Calculated properties

formula	system	method	remark	result
Ga_Cd-doped wurtzite CdS (P63mc, 1.39% of Cd sites, 2.8×10²⁰ cm⁻³)	neutral dopants in a periodic supercell, lattice constants fixed at the undoped r2SCAN+rVV10 values, without SOC	LAK on r2SCAN geometries	the same calculation in HSE06 missed its lab check	ΔE<sub>BM</sub> (pristine host, rigid-band model, equal electron density) 0.715 eV; optical effective mass for the same electron doping modeled by a rigid Fermi-level shift in the undoped host 0.317 m_0; unscreened free-carrier plasma energy from rigid filling of the undoped host's conduction bands to the same electron concentration 1.10 eV
InGaZnO<sub>4</sub> (space group R3m) doped with 1.4×10²¹ cm⁻³ Br on 2.78% of the O sites	Ga and Zn in different layers, q = 0 dopant with periodic images, nearest neighbors 1 Ga and 3 Zn, r2SCAN lattice of the undoped host, site point group m, no SOC	HSE06 on r2SCAN geometries	this method missed its lab check	ΔE<sub>BM</sub> (pristine host, rigid-band model, equal electron density) 1.341 eV; optical effective mass for the same electron doping modeled by a rigid Fermi-level shift in the undoped host 0.455 m_0; unscreened free-carrier plasma energy from rigid filling of the undoped host's conduction bands to the same electron concentration 2.03 eV
R3m-structured InGaZnO<sub>4</sub> with 7.7×10²⁰ Y atoms per cubic centimeter in place of 6.25% of its Zn atoms	Ga/Zn layer-ordered crystal, periodic neutral dopants, pristine r2SCAN cell, no SOC	r2SCAN meta-GGA	the same calculation in HSE06 missed its lab check	ΔE<sub>BM</sub> (pristine host, rigid-band model, equal electron density) 1.005 eV; optical effective mass for the same electron doping modeled by a rigid Fermi-level shift in the undoped host 0.391 m_0; unscreened free-carrier plasma energy from rigid filling of the undoped host's conduction bands to the same electron concentration 1.64 eV
Ge-doped GaSb (F-43m, 2.7×10²⁰ cm⁻³, 1.56% of Sb sites substituted)	neutral dopants in a periodic supercell, lattice constants fixed at the undoped r2SCAN+rVV10 values, without SOC	r2SCAN meta-GGA	the same calculation in HSE06 missed its lab check	absorption-edge blueshift 0.287 eV; optical effective mass of the valence-band holes 0.306 m_0; unscreened plasma frequency 1.11 eV
P-4m2 phase of GaAlAs<sub>2</sub> with zinc substituted for 3.12% of its gallium atoms (3.4×10²⁰ dopants per cm³)	ordered alloy, periodically repeated neutral dopants, lattice constants fixed at the undoped r2SCAN values, no SOC	r2SCAN meta-GGA	the same calculation in HSE06 missed its lab check	Burstein–Moss shift of the undoped host at the same hole concentration in the rigid-band approximation 0.169 eV; conductivity effective mass of the undoped host with the same number of holes in the rigid-band model 0.467 m_0; bare plasma energy for the same number of holes in the rigid bands of the undoped host 1.00 eV
Hg-doped GaAs (F-43m, 6.9×10²⁰ cm⁻³, 3.12% of Ga sites substituted)	regularly spaced neutral dopants, constrained to the pristine r2SCAN cell, no SO coupling	TASK on r2SCAN geometries	the same calculation in HSE06 missed its lab check	Burstein–Moss shift of the undoped host at the same hole concentration in the rigid-band approximation 0.421 eV; conductivity effective mass of the undoped host with the same number of holes in the rigid-band model 0.400 m_0; bare plasma energy for the same number of holes in the rigid bands of the undoped host 1.54 eV
Ge (Fd-3m) with Cd on 1.56% of the Ge sites (6.8×10²⁰ cm⁻³)	periodic array of neutral dopants, at the undoped r2SCAN lattice, no spin-orbit coupling, conduction band edge taken at L	TASK on r2SCAN geometries	the same calculation in HSE06 missed its lab check	absorption-edge upshift ΔE (undoped host + jellium, same hole concentration p) 0.967 eV; optical effective mass of the undoped host with the same number of holes in a jellium background 0.299 m_0; bare plasma energy of the undoped host with the same number of holes in jellium 2.51 eV
Se-doped InSb (F-43m, 2.3×10²⁰ cm⁻³, 1.56% of Sb sites substituted)	neutral dopants in a periodic supercell, lattice constants fixed at the undoped r2SCAN+rVV10 values, without SOC	LAK on r2SCAN geometries	the same calculation in HSE06 missed its lab check; the sampled k-points may miss some valleys	optical bandgap increase of the undoped host with as many excess electrons in a homogeneous neutralizing background 0.806 eV; optical effective mass of the undoped host with the same number of electrons added in a jellium background 0.165 m_0; bare free-carrier plasmon energy of the impurity-free host with the same number of added electrons in jellium 1.37 eV
P-4m2 phase of GaAlAs<sub>2</sub> with cadmium substituted for 3.12% of its aluminum atoms (3.4×10²⁰ dopants per cm³)	ordered alloy, periodically repeated neutral dopants, lattice constants fixed at the undoped r2SCAN values, no SOC	r2SCAN meta-GGA	the same calculation in HSE06 missed its lab check	Burstein–Moss shift of the undoped host at the same hole concentration in the rigid-band approximation 0.169 eV; conductivity effective mass of the undoped host with the same number of holes in the rigid-band model 0.467 m_0; bare plasma energy for the same number of holes in the rigid bands of the undoped host 1.00 eV
I-doped ZnTe (F-43m, 2.8×10²⁰ cm⁻³, 1.56% of Te sites substituted)	neutral dopants in a periodic supercell, lattice constants fixed at the undoped r2SCAN+rVV10 values, without SOC	TASK on r2SCAN geometries	the same calculation in HSE06 missed its lab check	ΔE<sub>BM</sub> (pristine host, rigid-band model, equal electron density) 0.432 eV; optical effective mass for the same electron doping modeled by a rigid Fermi-level shift in the undoped host 0.251 m_0; unscreened free-carrier plasma energy from rigid filling of the undoped host's conduction bands to the same electron concentration 1.24 eV
cubic ZnS (F-43m) containing 8.0×10²⁰ cm⁻³ substitutional Cl on S sites (3.12% site fraction)	regularly spaced neutral dopants, constrained to the pristine r2SCAN cell, no SO coupling	r2SCAN meta-GGA	the same calculation in HSE06 missed its lab check; the sampled k-points may miss some valleys	optical bandgap increase of the undoped host with as many excess electrons in a homogeneous neutralizing background 1.101 eV; optical effective mass of the undoped host with the same number of electrons added in a jellium background 0.454 m_0; bare free-carrier plasmon energy of the impurity-free host with the same number of added electrons in jellium 1.56 eV
As-doped CdTe (F-43m, 4.5×10²⁰ cm⁻³, 3.12% of Te sites substituted)	neutral dopants in a periodic supercell, lattice constants fixed at the undoped r2SCAN+rVV10 values, without SOC	LAK on r2SCAN geometries	the same calculation in HSE06 missed its lab check	absorption-edge blueshift 0.178 eV; optical effective mass of the valence-band holes 0.632 m_0; unscreened plasma frequency 0.993 eV
Nb_Mg-doped MgZnO<sub>2</sub> (Pmc21) at 6.25% site fraction, 1.3×10²¹ Nb/cm³	ordered alloy, periodically repeated neutral dopants, lattice constants fixed at the undoped r2SCAN values, no SOC	r2SCAN meta-GGA	the same calculation in HSE06 missed its lab check	ΔE<sub>BM</sub> (pristine host, rigid-band model, equal electron density) 1.109 eV; optical effective mass for the same electron doping modeled by a rigid Fermi-level shift in the undoped host 0.506 m_0; unscreened free-carrier plasma energy from rigid filling of the undoped host's conduction bands to the same electron concentration 1.90 eV
Zn<sub>2</sub>SnO<sub>4</sub> (P<sub>4122</sub>), with 6.25% of Zn replaced by Sb (1.5 × 10^21 cm^-3)	ordered neutral dopants, site CN = 4 (O neighbors), undoped-host lattice (r2SCAN), site sym. 2, w/o SOC	HSE06 on r2SCAN geometries	this method missed its lab check	ΔE<sub>BM</sub> (pristine host, rigid-band model, equal electron density) 1.384 eV; optical effective mass for the same electron doping modeled by a rigid Fermi-level shift in the undoped host 0.454 m_0; unscreened free-carrier plasma energy from rigid filling of the undoped host's conduction bands to the same electron concentration 2.17 eV
GaSb:Be (F-43m, [Be] = 1.1×10²¹ cm⁻³, 6.25% of the Ga sublattice)	neutral dopants in a periodic supercell, lattice constants fixed at the undoped r2SCAN+rVV10 values, without SOC	r2SCAN meta-GGA	the same calculation in HSE06 missed its lab check	Burstein–Moss shift of the undoped host at the same hole concentration in the rigid-band approximation 0.711 eV; conductivity effective mass of the undoped host with the same number of holes in the rigid-band model 0.348 m_0; bare plasma energy for the same number of holes in the rigid bands of the undoped host 2.09 eV
R3m-structured InGaZnO<sub>4</sub> with 4.9×10²⁰ W atoms per cubic centimeter in place of 4% of its In atoms	Ga and Zn in separate layers, periodic neutral dopants, undoped r2SCAN lattice, site symmetry 3m, no SOC	LAK on r2SCAN geometries	the same calculation in HSE06 missed its lab check; dopant states pin the Fermi level, so the carrier count is an estimate	ΔE<sub>BM</sub> (pristine host, rigid-band model, equal electron density) 0.593 eV; optical effective mass for the same electron doping modeled by a rigid Fermi-level shift in the undoped host 0.330 m_0; unscreened free-carrier plasma energy from rigid filling of the undoped host's conduction bands to the same electron concentration 1.14 eV